Q: What does r2SCAN+rVV10 give for CsBaAcCl₆ (space group P3̄1c, No. 163)?
A: The energy above hull is 154 meV/atom, the cohesive energy is 4.35 eV/atom, the density is 3.26 g/cm³ and the formation energy with spin-orbit coupling is -2.716 eV/atom.